KH$_2$N (P2$_1$/m, #11) | AM05 | minimum optical phonon frequency ω$_{min}$ at the Γ point (imaginary modes negative): 78.44 cm-1 | average ε$_∞$: 2.676 | n$_∞$ (orientational average): 1.636